Simulation summary

At the r2SCAN+rVV10 level, the tetragonal SnHgCs2Te4(201) surface (I-42m, no. 121) shows a γ_surf of 0.32 J/m².
At the r2SCAN level, the tetragonal Sn7Mg16Ge8SiP32(103) surface (I-4, no. 82) (remark: may be polar) shows a γ_surf of 0.91 J/m².
At the r2SCAN+U level, the triclinic RuCr7Nd8O24(1-10) surface (P-1, no. 2) shows a γ_surf of 1.66 J/m².
According to r2SCAN, the tetragonal Mn4BaRbAs4(001) surface (P4/mmm, no. 123) has a γ_surf of 0.30 J/m².
At the r2SCAN level, the (10-2) surface of BaCaGaF7 (P21/c) shows a γ_surf of 0.36 J/m².
At the r2SCAN level, the monoclinic ScRa5O6(001) surface (C2/m, no. 12) shows a γ_surf of 0.08 J/m².
At the r2SCAN+rVV10 level, the triclinic BiCeSrBaO6(112) surface (P-1, no. 2) shows a γ_surf of 0.76 J/m².
According to r2SCAN, the orthorhombic Ga5Rh3Er2(130) surface (Ibam, no. 72) has a γ_surf of 1.56 J/m².
At the r2SCAN level, the cubic Pt2La2O7(110) surface (Fd-3m, no. 227) (remark: may be polar) shows a γ_surf of 1.43 J/m².
According to r2SCAN+rVV10, the tetragonal Pd2SrAs2(105) surface (I4/mmm, no. 139) has a γ_surf of 0.93 J/m².
At the r2SCAN level, the (130) surface of Hf4GaC2 (Cmcm) shows a γ_surf of 1.94 J/m².
According to r2SCAN, the (10-2) facet of monoclinic U2V2O11 (uranyl divanadate) (P21/c, no. 14) has a γ_surf of 0.38 J/m².